We ran the study of a defect (r²SCAN+rVV10, against HSE06's band edges, with one trapped carrier's self-interaction removed) on the point defect K_Ba in Ba₂SiS₄ (P2₁/m) and found that its defect's formation energy in mid-gap, under the growth that favours it is -0.61 eV.